Computed values

Q: What does rev-vdW-DF2 give for H atom transfer from adsorbed Si3H8 to the Si-terminated C54-TiSi2(111) surface, leaving SiH3SiHSiH3* (remark: not checked against measurements)?
A: The reaction energy (each species adsorbed separately) is -0.36 eV.

Q: What does HSE06 on r2SCAN geometries give for an In atom (neighbours O at 2.08, 2.10, 2.13, 2.14 and 2.25 Å; nearest metal In at 3.24 Å; 2.37 Å from the defect) at an O vacancy (charge +1; the missing O was bonded to 1 In, 2 Ga and 1 Zn; nearest metals Ga at 2.0 Å, In at 2.4 Å, Ga at 2.5 Å, Ga at 2.8 Å and Zn at 2.9 Å) in a-InGaZnO4 (remark: not checked against measurements; a learned potential made the glass; it may ionize in a larger cell; this method's Ga and In couplings were 30 to 70% too small in two measured radicals; the isotropic part lacks core polarization; this form is never the stable one in HSE06)?
A: The isotropic ¹¹⁵In hyperfine coupling is 114 MHz, the principal ¹¹⁵In hyperfine value (smallest in size) is 104 MHz, the principal ¹¹⁵In hyperfine value (middle in size) is 105 MHz and the principal ¹¹⁵In hyperfine value (largest in size) is 133 MHz.

Task: estimate the optB88-vdW//rev-vdW-DF2 result for CH2C(NH)NH2 on the mixed nickel/silicon-terminated NiSi (111) surface (remark: the same calculation in rev-vdW-DF2 missed its lab check).
Answer: formation energy (against CH4(g), NH3(g) and H2(g)) 1.04 eV

Task: estimate the r2SCAN+rVV10 result for a Cl atom (in Cl5W; bonded to W, and to Ir of the surface; one of 2 alike) of reacted WCl6 (split into Cl5W (on Ir and O) and Cl (on Ir)) on Ir(111), with a quarter layer of O in fcc hollows (2×2) (coverage 0.98 per nm²) (remark: other products may be lower).
Answer: bond length Cl-W 2.51 Å, bond length Cl-Ir (to the surface) 2.43 Å and height above the adsorbate-free surface's top heavy atom 1.2 Å

Task: estimate the HSE06 on r2SCAN geometries result for an O atom (bonded to 4 In; 3.89 Å from the defect) at interstitial H (charge -1; as H on metal; nearest metals Ga at 1.6 Å, In at 1.8 Å, Ga at 3.3 Å, In at 3.3 Å and In at 3.5 Å) in amorphous In-Ga mixed oxide with a molar In-to-Ga ratio of 1:1 (remark: such values missed their lab check; a learned potential made the glass; usually not the lowest form at this charge; includes a lasting rearrangement of the glass).
Answer: quadrupole coupling C_Q of ¹⁷O -3.03 MHz

Task: estimate the LAK + Boltzmann transport with a constant relaxation time result for orthorhombic NbNiP2 (space group Pnma) (r2SCAN-optimized geometry with lattice parameters b < a < c) (remark: the same calculation in r2SCAN missed its lab check on Hall coefficients for a constant mean free path).
Answer: ordinary weak-field Hall coefficient at 295 K (negative if electron-like) (field along a) 11.7 ×10⁻¹⁰ m³/C, ordinary weak-field Hall coefficient at 295 K (negative if electron-like) (field along b) 2.17 ×10⁻¹⁰ m³/C, ordinary weak-field Hall coefficient at 295 K (negative if electron-like) (field along c) 0.845 ×10⁻¹⁰ m³/C and ordinary weak-field Hall coefficient at 295 K (negative if electron-like) (averaged over directions) 4.91 ×10⁻¹⁰ m³/C

Q: What does PBE0-D3(BJ)/SMD//B3LYP-D4 with 12 explicit outer waters give for the aqueous equilibrium [ScF4(H2O)2]⁻ + F⁻ ⇌ [ScF5(H2O)]²⁻ + H2O (remark: the same calculation in ωB97M-V/SMD missed its lab check; the method's mean absolute error on like measurements is 2.2 log units)?
A: The log10 of the binding constant at 25 °C is 1.7.

Task: estimate the r2SCAN + Boltzmann transport with electron-phonon scattering result for Ti2InN MAX phase (remark: this method missed its lab check).
Answer: phonon-limited resistivity at 295 K (along a) 32.9 μΩ cm, phonon-limited resistivity at 295 K (along c) 36.1 μΩ cm, phonon-limited resistivity at 295 K (from the conductivity's mean over directions) 33.9 μΩ cm and electron mean free path at 295 K, as ρλ over the phonon-limited resistivity 4.99 nm

Q: What does r²SCAN give for a regular Al-O bond near the interface of amorphous Al2O3 on β-Ga2O3(-201) (1.7 Å into the amorphous Al2O3 from interface 1, total charge 0, reaction: among the atoms of Al-O + H2, a step that breaks Al-O and forms Al-H) (remark: one path at one site in one model; a more direct path may be much lower; an end point may not be fully relaxed; the path dips below its start; not checked against measurements)?
A: The forward barrier is 0.21 eV.

Task: estimate the ωB97M-V//ωB97X-D3(BJ) result for Br⁻ production by DEA to gas-phase NbBr4 with NbBr3 as the neutral fragment (remark: not checked against measurements).
Answer: thermochemical threshold energy at 0 K 0.09 eV

Q: What does PBE0-D3(BJ)//ωB97X-D3(BJ) give for gaseous ZnEt(SiMe3) (name: ethyl(trimethylsilyl)zinc) (remark: not checked against measurements; the ion is at best metastable)?
A: The adiabatic electron affinity is -0.17 eV and the anion vertical detachment energy is 0.39 eV.

Q: What does ωB97M-V//ωB97X-D3(BJ) give for the gas-phase dissociation SiH2Me2 → SiHMe2 + H (remark: not checked against measurements)?
A: The bond dissociation energy at 0 K is 4.01 eV.